Simulation summary

gaseous ZnH(hmds)⁻, doublet, anion of: (bis(trimethylsilyl)amido)hydridozinc / ωB97X-D3(BJ) (remark: the ion is at best metastable) / Zn-H distance (center to ligand): 1.637 Å / Zn-N distance: 2.001 Å / H-Zn-N angle: 120 degrees
gaseous ZnH(NMe2)⁻, doublet, anion of: (dimethylamido)hydridozinc / ωB97X-D3(BJ) (remark: the ion is at best metastable) / Zn-H distance (center to ligand): 1.630 Å / Zn-N distance: 1.922 Å / H-Zn-N angle: 122 degrees